{"formula": "Ti4WRu3", "sg": "P4/mmm, No. 123", "xc": "DFT-r2SCAN", "formation energy [eV per atom]": -0.6}
{"formula": "ZrTiGe4", "sg": "F222", "case": "1 + 1 superlattice", "xc": "DFT-PBEsol", "mean atomic volume [Å3/atom]": 17}
{"formula": "Ti4Zn2ON", "sg": "Amm2, No. 38", "case": "1 + 1 superlattice", "xc": "DFT-r2SCAN", "mean atomic volume [Å3/atom]": 13}
{"formula": "LuTaS4", "sg": "P2/m, No. 10", "xc": "rVV10", "formation energy [eV per atom]": -1.5}
{"formula": "MoWBC2", "sg": "Pmm2, No. 25", "case": "2 + 2 superlattice", "xc": "PET-MAD-S 1.6 (machine-learned potential)", "formation energy [eV per atom]": 0.3}
{"formula": "GeIBr", "sg": "P3m1, No. 156", "case": "3 + 3 superlattice", "xc": "rev-vdW-DF2", "mean atomic volume [Å3/atom]": 33}
{"formula": "ordered Zr0.5Ti0.5Co2", "sg": "F-43m, No. 216", "xc": "PET-OMat-S (machine-learned potential)", "formation energy [eV per atom]": -0.3}
{"formula": "Ag2PbSe3", "sg": "Cmc21, No. 36", "xc": "DFT-PBEsol", "electronic DOS in a window of about ±0.4 eV centered on the Fermi energy [states/eV per atom]": 0.478}
{"formula": "CrMoAs4", "sg": "P-3m1, No. 164", "case": "2 + 2 superlattice", "xc": "DFT-HSE06", "calculated band-gap energy [eV]": 0.0}
{"formula": "CaLaTe2", "sg": "P4/mmm", "xc": "DFT-HSE06", "mean atomic volume [Å3/atom]": 33}
{"formula": "Sr2Ag2Pd2ZnGe3", "sg": "P2", "case": "2 + 2 superlattice", "xc": "DFT-HSE06", "mean atomic volume [Å3/atom]": 21}
{"formula": "ordered AlSb0.5As0.5", "sg": "P-6m2, No. 187", "case": "1 + 1 superlattice", "xc": "DFT-PBEsol", "B_0 [GPa]": 77}
{"formula": "Mo2AlN", "sg": "P-6m2, No. 187", "xc": "PET-MAD-S 1.6 (machine-learned potential)", "formation energy [eV per atom]": -0.4}
{"formula": "CoCu2Ni2", "sg": "I4mm, No. 107", "xc": "DFT-HSE06", "remark": "doubtful: it includes the strain energy of another functional's geometry", "formation energy [eV per atom]": 0.1}
{"formula": "TaVNi6", "sg": "Pmm2, No. 25", "case": "1 + 1 superlattice", "xc": "LAK", "electronic DOS in a window of about ±0.4 eV centered on the Fermi energy [states/eV per atom]": 0.719}
{"formula": "Na2SrSe2", "sg": "P-3m1, No. 164", "xc": "optB88-vdW", "calculated band-gap energy [eV]": 2.5}